Calculated properties

formula, symmetry, case, functional, remark, apparent carrier density from the size of the mean Hall coefficient at 295 K [×10²² cm⁻³], Hall mobility at 295 K per nm of mean free path [cm²/(V s)]
AuTe2I, Pmma, "relaxed using the r2SCAN functional, b the shortest axis and a the longest", HSE06 + Boltzmann transport with a constant mean free path, "the same calculation in r2SCAN missed its lab check; without dispersion, so weakly bound layers or chains may lie too far apart; its Fermi surface is small, so slight doping could change this greatly; so anisotropic that a polycrystal's value can lie far from the mean", 0.0235, 6.23